{"compound": "monoclinic HfO2", "space_group": "P21/c", "system": "Ti on Hf's site next to interstitial O, charge +1, spin 1/2, about C1 symmetry, nucleus: Ti with 7 O at 1.88 to 2.28 Å, part of the defect, 2.96 Å from the atom with the most spin", "method": "PBEsol on HSE06 geometries", "net spin within the atom's Voronoi cell [electrons]": -0.005}
{"compound": "4H-silicon carbide", "system": "Au at an interstitial site (Au_i), 4H polytype, charge +2, spin 1/2, about Cs symmetry, nucleus: C with 3 Si at 1.83 to 1.84 Å and 1 Au at 2.10 Å, with the most spin", "method": "r2SCAN on HSE06 geometries", "net spin within the atom's Voronoi cell [electrons]": 0.333}